HSE06 + transition-state theory with a kT/h prefactor gives a Si dangling bond back-bonded to three Si atoms near the HfSiO4/Si(001) interface (0.5 Å into the Si from interface 2, the lower (001) face of Si against HfSiO4, total charge -1, reaction: Si-H → H in one of that atom's back bonds) (remark: one path at one site in one model; a carrier stays in the bands, so the reacting atoms have another charge; this method missed its lab check) a decadic logarithm of the forward rate constant in 1/s, corrected for zero-point energy, at 125 °C of -7.7 and a decadic logarithm of the forward rate constant in 1/s, corrected for zero-point energy, at 400 °C of 0.9.
HSE06-D3(BJ)//r2SCAN+rVV10 gives the reaction GeH4(g) → GeH3* + H* (dissociative adsorption; GeH3 goes to the In rest atom and H to the In adatom) at an adatom and the nearest rest atom (bare In and bare In) on clean InN(0001)-2×2 with In adatoms (1.30 nm² cell) (remark: not checked against measurements; its electronic state is in doubt; the path was followed in a higher electronic state) an energy change on going from the separated reactants to the product of -1.55 eV.
r²SCAN gives a C interstitial (C_{i}) in molybdenum phosphide [No. 187] (another low site, C next to 1 P and 3 Mo, host P displaced off the lattice sites, 0.95 Å from the nearest ideal P site) (remark: rough, from a coarse k-mesh) an Ω_rel of 13.3 Å3.
RPBE on r2SCAN+rVV10 geometries gives (0001)-oriented wurtzite Al0.67Sc0.33N between shorted (110)-oriented molybdenum electrodes (8 cation planes thick, ordered alloy with zigzag chains of the rarer cation, bcc Mo strained to fit the film, abrupt single-domain model, with Al in place of all the outermost cations at its top interface) (remark: not checked against measurements; such voltages were far off in lab checks, mostly with the wrong sign) a built-in voltage (Φ_Bn,top − Φ_Bn,bottom)/q at D = 0 of -0.03 V.
optB88-vdW//rev-vdW-DF2 gives the reaction AlH3(N(CH3)3)* → AlH3* + N(CH3)3* on Al/Co-terminated CoAl(110) precovered with 6.6 CO per nm² (0.91 nm² cell) (remark: the same calculation in rev-vdW-DF2 missed its lab check on clean surfaces' barriers; no saddle, and the path may rise further) a barrier along the proposed path, relative to the adsorbed reactant of 1.32 eV and a highest energy on the proposed pathway, relative to the vapor-phase reactant of -1.58 eV.
rev-vdW-DF2 gives the band of the O-H stretch of hydrogen-bonded OH bonded to Si (the 3rd highest in wavenumber of 3 such; one mode per cell) at the reacting site after the step O-H* + SiMe3(OEt) → O-SiMe2(OEt)* + CH4 on OH-terminated amorphous SiO2 (4.1 OH nm⁻²) (1.5 nm² cell) (remark: one small patch, and a learned potential made the glass; the product may have lower forms) a bond length averaged over the stretching bonds of 1.004 Å.
r2SCAN+rVV10 predicts that the etch step (*Ge)2GeBr2 + F(g) → (*Ge)GeBr2F + *Ge• (F• breaking the Ge-Ge back bond; once the site has reacted with 1 Br2) on Ge(111) with one Br on each top Ge atom (1.25 nm² cell) (remark: an adsorbed atom starts beneath the surface; includes the strain of a crowded layer; other bonds change too) has a ZPE correction to the reaction energy (separated reactants → product) of 0.04 eV.
r2SCAN on HSE06 geometries predicts that a S–Se defect pair (S_{Si}–Se_{Si}) in silicon (charge +1, spin 1/2, about C3v symmetry, nucleus: Si with 4 Si at 2.35 to 2.37 Å, 3.79 Å from the atom with the most spin, mean of 6 alike) (remark: probably depends on the cell's size; sensitive to the k-mesh; the isotropic part lacks core polarization) has a ²⁹Si Fermi contact term of -13.3 MHz and a silicon-29 dipolar hyperfine coupling constant (A∥ − A_iso)/2 of -0.63 MHz.
PBEsol ΔSCF on r2SCAN+rVV10 geometries gives a surface Ga atom (bonded to 3 N, and to O of the adsorbate; level with the adsorbate-free surface's top heavy atom; Ga-N 1.91 to 1.94 Å, Ga-adsorbate O 2.08 Å) beside intact adsorbed CO2 on clean GaN(10-10) slab (coverage 1.01 per nm²) (remark: its lab check passed, but had no case like this; its calibration, in a metal, may not carry over) a Ga 2p3/2 BE (vs. E_vac of the adsorbate-free surface, one-point calibration to experiment) of 1122.49 eV.
r²SCAN predicts that a C–Se defect pair (C_{P}–Se_{P}) in indium(III) phosphide (charge 0, Cs symmetry, local vibrational mode: the 3rd highest of 3, mainly a stretch of In-C) has a harmonic frequency ω of 511 cm⁻¹, a harmonic frequency calculated in the 64-atom host supercell with one k-point of 517 cm⁻¹ and a harmonic wavenumber ν̃ with the defect's carbon-12 atom replaced by carbon-13 of 492 cm⁻¹.
r2SCAN ΔSCF on r2SCAN+rVV10 geometries predicts that a Cl atom (bonded to Mo) of intact adsorbed MoO2Cl2 on uncovered (111) face of In2O3 in its bixbyite form (coverage 0.56 per nm²) (remark: its lab check passed, but had no case like this; at best metastable, as a reacted form is lower; less sure, as electrons probably drifted into a level that the hole pulls down) has a Cl 2p3/2 BE (vs. E_vac of the adsorbate-free surface, one-point calibration to experiment) of 204.23 eV.
PBEsol gives randomly placed Si atoms on Al sites in Al3Sc [Pm-3m] (5.8 per 100 lattice sites, or 8% of the Al sites) an RMS atomic displacement from lattice sites of 0.04 Å and a maximum principal strain of any cell against the equal-volume ideal crystal, uncertainty up to 2 percentage points of 0.2 %.
PBEsol at r2SCAN's lattice predicts that an Ag–N defect pair (Ag_{Zn}–N_{O}) in zinc(II) oxide (charge +2, C1 but nearly Cs symmetry) has a N-O bond distance at the defect site of 1.265 Å.
DD-r2SCAN predicts that a Cr substitutional on Hf (Cr_{Hf}) in HZO [No. 7] (net spin 3 μB at charge -1 and 4 μB at charge -2) (remark: the host also self-traps holes; such values missed their lab check) has an emission FWHM at 0 K for hole capture in charge state -2 of 0.58 eV.
r2SCAN on HSE06 geometries predicts that a Ru substitutional on Si (Ru_{Si}) in 4H-silicon carbide (4H polytype, charge -1, spin 1/2, on the hexagonal site of Si, about Cs symmetry, nucleus: C with 4 Si at 1.88 to 1.90 Å, 4.77 Å from the atom with the most spin) has a net unpaired spin inside the atomic Voronoi polyhedron of 0.014 electrons.
r2SCAN on HSE06 geometries predicts that a Mg–vacancy defect pair (Mg_{B}–V_{N}) in hexagonal boron nitride (at the measured lattice, charge +1, spin 1/2, about Cs symmetry, nucleus: N with 3 B at 1.44 to 1.45 Å, 2.45 Å from the atom with the most spin, mean of 2 alike) has a C_Q(¹⁴N) of 0.25 MHz and a net unpaired spin inside the atomic Voronoi polyhedron of 0.029 electrons.